Simulation summary

Na8(O2)(PO4)2 [P-1], start: r²SCAN | GW (G0W0 from r2SCAN) | calculated electronic band gap 6.65 eV
trigonal ordered BSe0.5S0.5 [P3m1] | optB88-vdW | calculated electronic band gap 1.99 eV